Formula  Space group  System  Functional  Remark  Result
cubic rock salt Al0.75Sc0.25N:O (O on 6.25% of anion sites) with compensating cation vacancies on 2.08% of cation sites  -  cell and ions relaxed to zero stress, single Al35Sc12N45O3 SQS cell  r2SCAN+rVV10  -  effective coordination number of O 4.7; average bond distance of O to its bonded neighbors 2.075 angstrom
Mg-substituted polar orthorhombic Hf0.5Zr0.5O2 with Mg on 3.12% of cation sites and 1.56% of the O sites vacant to compensate it  -  (111) film, 0% biaxial strain, Zr16Hf15MgO63 SQS cell, homogeneous polarization switching via Pbcm with O crossing the cation planes  r2SCAN+rVV10  this method missed its lab check; real films switch at far lower fields  ideal coercive field from the steepest point of the switching energy profile, forward 15.9 MV/cm; intrinsic E_c from the steepest slope of the path (backward) 15.6 MV/cm
zincite (zinc oxide)  -  C_O defect, Q = 0, S = 1, ~C1  r2SCAN on HSE06 geometries  -  total spin population on the C atoms 1.20 electrons; total spin population on the O atoms 0.39 electrons; total spin population on the Zn atoms 0.41 electrons
the gas-phase reaction BH2(NHMe) → BH3 + HN=CH2  -  -  CCSD(T)//PBE0-D3(BJ)  not checked against measurements  reaction enthalpy at 298 K 260.6 kJ mol⁻¹
H interstitial in amorphous In-Ga-O (In:Ga = 1:5)  -  +1 charge state, Ga–OH–In hydroxyl, d(Ga–O) = 1.86 Å, d(In–O) = 2.26 Å, d(H···O) = 1.76 Å to the next O  r²SCAN  a learned potential made the glass; this method's wavenumbers just missed their lab check  O-H stretching frequency in the harmonic approximation 3372 cm-1; O–H distance 0.982 angstrom; Bader net charge on hydrogen 0.62 e
W80C20 as a non-crystalline solid  -  quenched from the melt  PBEsol  a learned potential made the glass  C–C distance of closest approach 2.48 angstrom; separation of the closest C–W pair 2.00 angstrom; W–W distance of closest approach 2.45 angstrom
wurtzite GaN with Lu on 16.7% of the cation sites  -  (0001) film at +3% biaxial strain, one quasi-random Ga40Lu8N48 cell  r2SCAN+rVV10  -  effective coordination number of Ga 4.0; average bond distance of Ga to its bonded neighbors 1.982 angstrom; effective coordination number of Lu 4.0; average bond distance of Lu to its bonded neighbors 2.190 angstrom; effective coordination number of N 3.8; average bond distance of N to its bonded neighbors 2.002 angstrom
amorphous InGaZnO_x (In/Ga/Zn molar ratio 2/1/2)  -  In atom (bonded to 5 O; 3.29 Å from the defect) at interstitial H (charge -1; as H on metal; nearest metals Ga at 1.6 Å, Ga at 2.1 Å, Zn at 2.9 Å, Ga at 3.2 Å and Ga at 3.2 Å)  HSE06 on r2SCAN geometries  such values missed their lab check, which had only other elements; a learned potential made the glass; usually not the lowest form at this charge  indium-115 quadrupolar coupling C_Q 296 MHz
β-Ga2O3  C2/m  As on O's site, threefold (two tetrahedral Ga neighbors) O site, charge +1, no free-carrier scattering, 1e20 defects/cm³  PBEsol (partly with r2SCAN force constants) + T-matrix and Boltzmann transport  the same calculation in r2SCAN missed its lab check on dopants that give free carriers; the longest shear waves are probably too slow  average phonon-defect scattering rate at 1 THz due to the mass difference only 0.066 ns⁻¹
C2H5SH adsorbed on the clean AlN(10-10) surface  -  molecularly adsorbed at 1.08 per nm²  r2SCAN+rVV10  at best metastable, as a reacted form is lower in r2SCAN+rVV10  net Bader charge of the adsorbate -0.03 e; ΔE_vac on adsorption -0.89 eV
the gas-phase dissociative ionization e⁻ + Co(OH)2 → Co(OH) + OH⁺ + 2 e⁻  -  -  CCSD(T)//ωB97X-D3(BJ)  not checked against measurements  0 K thermochemical threshold energy 17.43 eV
gaseous IrH(CO)  -  name: carbonylhydridoiridium  binary-encounter-Bethe (BEB) theory on Hartree-Fock orbitals with an ωB97M-V threshold  not checked against measurements; Hartree-Fock's electronic state may differ from DFT's  maximum total electron ionization cross section σ_max 9.80 Å²; electron energy at the peak of the ionisation cross section 76 eV